## rhombohedral Sc$_3$BiSe$_2$Te$_4$ in R3m, #160
rev-vdW-DF2 results
density: 5.819 g/cc
average nearest-neighbour interatomic distance: 2.856 Å
length of lattice vector a: 4.085 Å
cell parameter along the c axis: 59.96 Å
Sc-site bond length averaged over the 6 nearest neighbours: 2.878 Å